## MgSrO2 (P4/nmm)
SevenNet-l3i5 (machine-learned potential) results
formation energy per atom: -2.6 eV/atom